First-principles data

Calculations on ZnBa2As2 (space group No. 72) with r²SCAN yield an elastic shear modulus of 22 GPa and a Young's modulus of elasticity of 55 GPa. Calculations on Fe2Ga4Al (space group P4/mbm) with r²SCAN yield an elastic shear modulus of 53 GPa and a Young's modulus of elasticity of 136 GPa. With r²SCAN+U, we obtain for Tc2V3O10 (space group No. 136) an elastic shear modulus of 116 GPa and a Young's modulus of elasticity of 302 GPa. With r²SCAN, we obtain for MoMg3N4 (space group No. 31) an elastic shear modulus of 60 GPa and a Young's modulus of elasticity of 155 GPa. With PBEsol, we obtain for Ti2Fe3Al (space group R-3m) an elastic shear modulus of 94 GPa and a Young's modulus of elasticity of 241 GPa. Calculations on CoPd3S (space group R-3c) with r²SCAN yield an elastic shear modulus of 43 GPa and a Young's modulus of elasticity of 116 GPa. Calculations on In2GePo (space group No. 122) with r²SCAN+rVV10 yield an elastic shear modulus of 18 GPa and a Young's modulus of elasticity of 48 GPa. Calculations on Au3Ag12Te6SBr (space group No. 146) with r²SCAN+rVV10 yield an elastic shear modulus of 11.6 GPa and a Young's modulus of elasticity of 32.2 GPa. With r²SCAN, we obtain for Ti10Sc5N18 (space group No. 12) an elastic shear modulus of 153 GPa and a Young's modulus of elasticity of 368 GPa. With r²SCAN+rVV10, we obtain for TiSe3 (space group P21/m) an elastic shear modulus of 23 GPa and a Young's modulus of elasticity of 57 GPa. Calculations on In3SnO6 (space group R-3) with r²SCAN yield an elastic shear modulus of 52 GPa and a Young's modulus of elasticity of 139 GPa. Calculations on kesterite-type ZnCu2SiS4 with r²SCAN yield an elastic shear modulus of 39 GPa and a Young's modulus of elasticity of 101 GPa. With r²SCAN+rVV10, we obtain for Cr2SeSI2 (space group No. 11) an elastic shear modulus of 21 GPa and a Young's modulus of elasticity of 51 GPa. Calculations on In2FeMnO6 (space group No. 157) with r²SCAN+U yield an elastic shear modulus of 68 GPa and a Young's modulus of elasticity of 181 GPa. Calculations on NiSc2Ti3N6 (space group C2/m) with r²SCAN yield an elastic shear modulus of 92 GPa and a Young's modulus of elasticity of 244 GPa. With r²SCAN, we obtain for Sr4Ru2WO12 (space group R-3) an elastic shear modulus of 50 GPa and a Young's modulus of elasticity of 132 GPa.